We ran GGA-PBEsol on the band of the bend of NH bonded to two Si (2 modes per cell) at the reacting site before the step N-H* + SiHCl3 → N-SiHCl2* + HCl on β-Si3N4(0001) with NH2 and NH coverages of 6.0 and 6.0 nm⁻² (in-plane cell area of 1.5 nm²) (remark: not checked against measurements) and found that its IR band intensity per simulation cell (electric field along the surface normal) is 17 km/mol.

When the band of the O-H stretch of OH bonded to Si (one mode per cell) at the reacting site before the step O-SiMe3* + WF6 → O-WF5* + SiMe3F (earlier: SiMe3(NMe2) binds at O-H and loses NMe2 as HNMe2) on (101) surface of α-cristobalite SiO2 with 4.9 Q³ silanols/nm² (in-plane cell area of 1.6 nm²) is calculated with GGA-PBEsol (remark: not checked against measurements), the IR band intensity per simulation cell (electric field along the surface normal) is 30 km/mol.

When the band of the antisymmetric C-H stretch of CH3 bonded to C (2 modes per cell) at the reacting site after the step O-H* + Ru(EtCp)2 → O-Ru(EtCp)* + EtCpH on hydroxylated (0001) surface of α-Al2O3 at a bridging OH coverage of 15.3 nm⁻² (in-plane cell area of 1.4 nm²) is calculated with GGA-PBEsol (remark: not checked against measurements; the product may have lower forms), the IR band intensity per simulation cell (electric field along the surface normal) is 7.7 km/mol.

When the band of the antisymmetric Ga-N stretch of NH bonded to three Ga (mixed with the Ga-O stretch of OH bonded to Ga; 11 modes per cell) on GaN(10-10) passivated with one OH group on every outermost Ga and one H atom on every outermost N (in-plane cell area of 1.0 nm²) is calculated with rev-vdW-DF2 (remark: not checked against measurements; less sure, as it couples to atoms that were held), the IR band intensity per simulation cell (electric field along the surface normal) is 1.9 km/mol.

We ran r²SCAN+rVV10 on the band of the rock of CH3 bonded to N (the highest in wavenumber of 4 such; one mode per cell) at the reacting site before the step NMe2* → NMe* + CH3* (earlier: NMe2 is adsorbed alone) on bare Mo(110) (1.1 nm² cell) (remark: not checked against measurements) and found that its IR band intensity per simulation cell (electric field along the surface normal) is 5.9 km/mol.

We ran GGA-PBEsol on the band of the C-N stretch of N bonded to C and Mo (mixed with the Mo-N stretch of N bonded to C and Mo; the 3rd highest in wavenumber of 3 such; 2 modes per cell) at the reacting site after the step Si-H* + Mo(NtBu)2(NMe2)2 → Si-Mo(NtBu)2(NMe2)* + HNMe2 on Si(100)-(2×1), with one H on each dimer atom (1.2 nm² cell) (remark: not checked against measurements; the product may have lower forms) and found that its IR band intensity per simulation cell (electric field along the surface normal) is 0.1 km/mol.

When the band of the antisymmetric C-H stretch of CH3 bonded to Si (2 modes per cell) at the reacting site after the step SiH3CH3(g) → SiH2CH3* + H* (at two bonded surface atoms (bare Ge and bare Ge)) on otherwise H-passivated (110) surface of Ge (in-plane cell area of 1.4 nm²) is calculated with GGA-PBEsol (remark: not checked against measurements; the product may have lower forms), the IR band intensity per simulation cell (electric field along the surface normal) is 0.7 km/mol.

When the band of the rock of CH3 bonded to N (the highest in wavenumber of 3 such; one mode per cell) at the reacting site after the step SiMe3* → SiMe2* + Me* (earlier: SiMe3(NMe2) dissociates at its bond to NMe2) on bare Ru(0001) (1.0 nm² cell) is calculated with rev-vdW-DF2 (remark: not checked against measurements; the product may have lower forms), the IR band intensity per simulation cell (electric field along the surface normal) is 2.3 km/mol.

We ran r²SCAN+rVV10 on the band of the rock of CH3 bonded to N (the 2nd highest in wavenumber of 3 such; one mode per cell) at the reacting site before the step SiMe3* → SiMe2* + Me* (earlier: SiMe3(NMe2) dissociates at its bond to NMe2) on Al(111) (clean) (in-plane cell area of 1.1 nm²) (remark: not checked against measurements) and found that its IR band intensity per simulation cell (electric field along the surface normal) is 0.3 km/mol.

When the band of the bend of OH bonded to Hf (one mode per cell) at the reacting site before the step O-H* + Si2Cl6 → O-Si(SiCl3)Cl2* + HCl (SiCl3 = trichlorosilyl) on (-111) facet of monoclinic HfO2 hydroxylated to 2.3 terminal and 2.3 bridging OH sites per nm² (in-plane cell area of 1.3 nm²) is calculated with GGA-PBEsol (remark: not checked against measurements), the IR band intensity per simulation cell (electric field along the surface normal) is 16 km/mol.

When the band of the O-H stretch of hydrogen-bonded OH bonded to Ga and In (one mode per cell) at the reacting site after the step O-MoO2Cl* + H2O → O-MoO2(OH)* + HCl (earlier: MoO2Cl2 binds at O-H and loses Cl as HCl) on amorphous InGaZnO4 with 6.9 OH per nm² (1.2 nm² cell) is calculated with rev-vdW-DF2 (remark: not checked against measurements; one small patch, and a learned potential made the glass; the product may have lower forms), the IR band intensity per simulation cell (electric field along the surface normal) is 41 km/mol.

When the band of the symmetric Mo-O stretch of O bonded to Mo and Rh (one mode per cell) at the reacting site after the step MoO2Cl2 → MoO2Cl* + Cl* on Rh(111) (clean) (in-plane cell area of 1.0 nm²) is calculated with rev-vdW-DF2 (remark: not checked against measurements; the product may have lower forms), the IR band intensity per simulation cell (electric field along the surface normal) is 1.1 km/mol.